Calculations on Zr3SnC2 (P63/mmc) with r²SCAN yield a plasma frequency ωp of 4.27 eV, an rms band velocity at the Fermi level of 6.27 ×10⁵ m/s, a ρ0λ product of 18.5 ×10⁻¹⁶ Ω m², a min. plasma freq. of 3.57 eV, an ωp,max of 4.59 eV and a ρλ product along the best axis of 16.7 ×10⁻¹⁶ Ω m².
Calculations on Mn4Ni5Si3 (Amm2, no. 38) with r²SCAN yield a plasma frequency ωp of 1.97 eV, an rms band velocity at the Fermi level of 1.98 ×10⁵ m/s, a ρ0λ product of 28.1 ×10⁻¹⁶ Ω m², a min. plasma freq. of 1.78 eV, an ωp,max of 2.15 eV and a ρλ product along the best axis of 23.5 ×10⁻¹⁶ Ω m².
Calculations on InGa2 (I4/mmm, no. 139) with r²SCAN yield a plasma frequency ωp of 10.71 eV, an rms band velocity at the Fermi level of 15.5 ×10⁵ m/s, a ρ0λ product of 6.91 ×10⁻¹⁶ Ω m², a min. plasma freq. of 9.51 eV, an ωp,max of 11.26 eV and a ρλ product along the best axis of 6.33 ×10⁻¹⁶ Ω m².
Calculations on Sr2RhInN (P4/mmm, no. 123) with r²SCAN yield a plasma frequency ωp of 4.90 eV, an rms band velocity at the Fermi level of 5.61 ×10⁵ m/s, a ρ0λ product of 12.4 ×10⁻¹⁶ Ω m², a min. plasma freq. of 4.34 eV, an ωp,max of 5.87 eV and a ρλ product along the best axis of 8.63 ×10⁻¹⁶ Ω m².